DFT results

- Si (silicon), substitutional Cl atom, defect charge +2, spin magnetic moment 1 μ<sub>B</sub>: r2SCAN (remark: its structure depends on the supercell's size) minimum chlorine–silicon separation r<sub>min</sub> 2.27 Å, chlorine–silicon separation for the 2nd through 4th closest neighboring silicon atoms 2.86 Å
- Zn_Si near the a-SiO<sub>2</sub>/a-InGaZnO<sub>4</sub> interface (model 2), 0.9 Å into the amorphous SiO2 from interface 2, at a site bonded to 4 O, Fermi level at the VBM of amorphous InGaZnO4, against hcp Zn and Si: HISS (remark: one site in one model; includes a wider rearrangement of the stack; not converged with the cell's size; a hybrid's energy for a metal is a doubtful reference; not checked against measurements) E<sub>f</sub> (q = -2) 10.94 eV
- rutile germanium oxide in P4<sub>2</sub>/mnm, tetragonal, Al-for-Ge substitution next to a Ga-for-Ge substitution, charge -1, spin 1/2, about Cs symmetry, nucleus: Al with 6 O at 1.84 to 1.98 Å, part of the defect, 1.98 Å from the atom with the most spin: HSE06 (remark: the isotropic part lacks core polarization) ²⁷Al Fermi contact coupling A<sub>iso</sub> -13.8 MHz, ²⁷Al anisotropic hyperfine constant b (A∥ = a + 2b) 1.01 MHz
- gaseous CH3SiCl(CH3)PH2: ωB97X-D3(BJ) dipole moment μ 1.54 D
- SiH<sub>3</sub>SiH<sub>2</sub>SiH<sub>2</sub> adsorbate on the Co/Si-terminated CoSi(100) surface carrying 1.9 C2H5C5H4 per nm², supercell area of 1.56 nm²: rev-vdW-DF2 d(Si_ads–Co_surf), shortest 2.25 Å, shortest Si(adsorbate)–Si(surface) bond length 2.43 Å, d(H_ads–Co_surf), shortest 1.53 Å, r<sub>max</sub>(Si–H), adsorbate-internal bonds 1.88 Å, maximum Si-Si bond length within the adsorbate 2.65 Å
- InGaZnO<sub>4</sub> (IGZO) in P2/m, monoclinic, Li-for-Zn substitution next to a F interstitial, Ga and Zn ordered in rows, charge +1, spin 3/2, about C1 symmetry, nucleus: In with 6 O at 2.15 to 2.25 Å, 5.08 Å from the atom with the most spin: PBEsol on HSE06 geometries C<sub>Q</sub>(¹¹⁵In) 191 MHz, Voronoi spin population of the atom 0.000 electrons
- AlN (aluminum nitride), Mg-for-Al substitution next to a H interstitial, M<sub>tot</sub> = 0 μ_B at q = 0, M<sub>tot</sub> = 1 μ_B at q = -1, metastable state at q = -1: HISS (remark: one charge is never the lowest (negative U); one vibration describes it poorly; such values missed their lab check) Huang–Rhys factor in charge state 0, starting from the geometry of charge state -1 21, energy of the effective phonon mode at charge 0, 1D configuration coordinate for the 0/-1 transition 208 meV, energy of the effective phonon mode at charge -1, 1D configuration coordinate for the 0/-1 transition 77 meV, emission FWHM at 0 K for hole capture in charge state -1 1.02 eV
- gallium zinc oxide (amorphous, 1 Ga per 1 Zn), O atom (bonded to 1 Ga and 2 Zn; 2.74 Å from the defect) at an O vacancy holding one H (charge -1; as H on metal; the missing O was bonded to 2 Ga and 2 Zn; nearest metals Ga at 1.7 Å, Zn at 2.1 Å, Ga at 2.3 Å, Zn at 2.4 Å and Zn at 2.8 Å): HSE06 on r2SCAN geometries (remark: such values missed their lab check; a learned potential made the glass; it may ionize in a larger cell; metals trap two of the electrons) ¹⁷O NMR quadrupolar coupling parameter C_Q 4.67 MHz
- Ni<sub>3</sub>Si (trinickel silicide) in Pm-3m, cubic, vacancy-mediated migration of Co, substituting for Ni, as a complex with a vacant Ni site: r2SCAN (remark: not checked against measurements; an upper bound; activation energies built on it missed their lab check) migration energy for three-dimensional diffusion 1.16 eV, energy of the highest solute–vacancy exchange transition state above the lowest-energy solute–vacancy pair 1.07 eV
- F-terminated amorphous HfO<sub>2</sub> (6.7 F nm⁻²), C atom (bonded to 2 H, C and Al, and to Hf of the surface) of intact adsorbed AlEt3, areal coverage of 0.84 per square nanometer: r2SCAN on r2SCAN+rVV10 geometries (remark: one small patch, and a learned potential made the glass; the surface is metastable, as it has a lower form) Bader charge on C in the ground state -0.66 e, atoms-in-molecules (AIM) charge on C with the core vacancy present and its charge counted -1.33 e, Bader electrons gained by the adsorbate upon core-hole creation (overestimates the charge transfer) 0.16
- hydroxylated m-ZrO<sub>2</sub>(-111) at a bridging OH coverage of 4.5 nm⁻², Zr atom (in C4H11N2Zr; bonded to 2 N and C, and to 2 O of the surface) of the adsorbed product of the step O-Zr(NMe2)3* → O-Zr(NMe2)(NMeCH2)* + HNMe2 (earlier: Zr(NMe2)4 binds at O-H and loses NMe2 as HNMe2), areal coverage of 0.75 per square nanometer: PBEsol ΔSCF on r2SCAN+rVV10 geometries (remark: its lab check passed, but had no case like this; its calibration, in a metal, may not carry over; the product may have lower forms; less sure for a transition metal in a compound) Zr 3d5/2 core ionization energy (relative to the vacuum level of the surface with no adsorbate, calibrated using one experimental peak) 184.77 eV
- O vacancy with added NH near the interface of amorphous La<sub>2</sub>O<sub>3</sub> on amorphous SiO<sub>2</sub>, d<sub>int</sub> = 1.8 Å (in a-La<sub>2</sub>O<sub>3</sub>, from interface #1): HSE06 (remark: one site in one model; the passivant doesn't stay bonded at the defect; its depth differs with its charge; not checked against measurements) E<sub>bind</sub> relative to a free NH radical (Fermi energy at the CBM of amorphous La<sub>2</sub>O<sub>3</sub>, positive for exothermic binding) 7.97 eV